Crystal	Space group	Functional	Remark	Total magnetic moment per atom [Bohr magnetons per atom]
Li4NbO5	P-1	r2SCAN	the magnetic order is undecided	0.1
Hf3Co2Pd13Sn2 intermetallic	C2/m	PBEsol	the magnetic order is undecided	0.1